DFT results

crystal, space group, functional, density of states within about 0.4 eV of the Fermi level [states/eV per atom]
GeSi2C2Sn, I-4m2, DFT (PBEsol), 0.167